Compound; Case; Method; Remark; Mean bond distance of the stretching bonds [Å]
H-saturated Si(100)-2×1 (two H per dimer, one on each Si); "band of the O-C stretch of CH3 bonded to O (mixed with the symmetric Hf-O stretch of O bonded to C and Hf; the higher in wavenumber of 2 such; one mode per cell) at the reacting site after the step Si-H* + Hf(OMe)4 → Si-Hf(OMe)3* + MeOH, lateral cell size 1.2 nm²"; PBEsol; the product may have lower forms; 1.395
adsorbate-free Ru(0001); "band of the C-H stretch of CH3 bonded to N (the 6th highest in wavenumber of 7 such; 4 modes per cell) at the reacting site after the step Ta(NMe2)5 → Ta(NMe2)4* + NMe2*, lateral cell size 1.0 nm²"; PBEsol; "another conformer than in r2SCAN+rVV10; the product may have lower forms"; 1.133